Within HSE06, Ga(Al) in monoclinic ordered Sc0.125Al0.875N (No. 8) (alloy with ordered site occupancy, 2a crystallographic site with 4 adjacent nitrogen atoms, 1.91 Å away on average) (remark: this charge state isn't settled) is found to have a minimum Ga–N interatomic distance in charge state +1 of 1.92 Å, a displacement of Ga from the lattice site in charge state +1 of 0.06 Å, a minimum Ga–N interatomic distance in charge state 0 of 1.92 Å and a displacement of Ga from the lattice site in charge state 0 of 0.01 Å.
Within HSE06, Ga(In) in monoclinic ordered In0.125Al0.875N (No. 8) (alloy with an ordered atomic arrangement) is found to have a minimum Ga–N interatomic distance in charge state 0 of 1.93 Å and a displacement of Ga from the lattice site in charge state 0 of 0.01 Å.
Within DD-RSH-CAM, Ga(B) in zinc-blende BN is found to have a minimum Ga–N interatomic distance in charge state 0 of 1.78 Å and a displacement of Ga from the lattice site in charge state 0 of 0.00 Å.
Ga(Al) in monoclinic YAl3N4 (No. 8) (alloy with ordered site occupancy, 2a crystallographic site with 4 adjacent nitrogen atoms, 1.96 Å away on average) was studied in HSE06 (remark: this charge state isn't settled), where its minimum Ga–N interatomic distance in charge state +1 equals 1.96 Å, its displacement of Ga from the lattice site in charge state +1 equals 0.11 Å, its minimum Ga–N interatomic distance in charge state 0 equals 1.97 Å and its displacement of Ga from the lattice site in charge state 0 equals 0.01 Å.